DFT results

Formula; Space group; Case; Functional; Remark; Lowest optical phonon at the zone centre (negative if imaginary) [cm⁻¹]
tetragonal zirconium(IV) oxide; #137; ε_biax = +2.4% in the (001) plane, all other strains zero; rigid-ion Morse (force field); doubtful; 370.8